Compound; Symmetry; System; Method; Remark; Energy per atom relative to the bulk crystal at 0 K [eV atom⁻¹]; Excess energy per unit nominal surface area at 0 K [J m-2]
platinum (Pt); Fm-3m; freestanding 4.07-nm-thick (111)-oriented thin film, 18 atomic layers; r2SCAN on rescaled PBEsol geometries; not checked against measurements; 0.078; 1.67
PtAl; P213; free-standing 1.18 nm diameter [111] nanowire, 64 atoms per repeat, as Al32Pt32; RPBE on rescaled r2SCAN geometries; not checked against measurements; 0.530; 1.69
tungsten monocarbide (WC); P-6m2; freestanding 1.75-nm-thick (11-20)-oriented thin film, 12 atomic layers; PBEsol on rescaled r2SCAN geometries; not checked against measurements; 0.308; 4.17
platinum monosilicide (PtSi); Pnma; free-standing [010] nanowire (d = 0.86 nm), 14 atoms per repeat, as Pt7Si7; PBEsol on rescaled r2SCAN geometries; "not checked against measurements; partly reconstructed from the ideal cut"; 0.804; 1.86